bare (100) face of MgO, surface Mg atom (bonded to 5 O, and to Cl of the adsorbate; level with the adsorbate-free surface's top heavy atom; one of 4 alike) beside intact adsorbed HfCl4, surface concentration Γ = 0.71 nm⁻² / HSE06 ΔSCF on r²SCAN+rVV10 geometries (remark: its lab check passed, but had no case like this; a bond of the surface opens) / core-level Mg 2p3/2 binding-energy shift (relative to the substrate's own line) 0.92 eV
(101) surface of α-cristobalite SiO$_2$ with a single-silanol density of 4.9 nm⁻², Mg atom (bonded to 10 C, and to O of the surface) of intact adsorbed Mg(EtCp)2, surface concentration Γ = 0.61 nm⁻² / HSE06 ΔSCF on r²SCAN+rVV10 geometries (remark: not checked against measurements) / core-level Mg 2p3/2 binding-energy shift (relative to Mg bonded to 10 C in gaseous Mg(EtCp)2) -0.27 eV
adsorbate-free Rh(111), Mg atom (in C5H5Mg; bonded to 5 C, and to 3 Rh of the surface) of reacted MgCp2 (split into C5H5Mg (on Rh) and C5H5 (on Rh)), surface concentration Γ = 1.01 nm⁻² / RPBE ΔSCF on r²SCAN+rVV10 geometries (remark: not checked against measurements; other products may be lower) / core-level Mg 2p3/2 binding-energy shift (relative to Mg bonded to 10 C in gaseous MgCp2, after adding the adsorbate-free surface's work function) -2.05 eV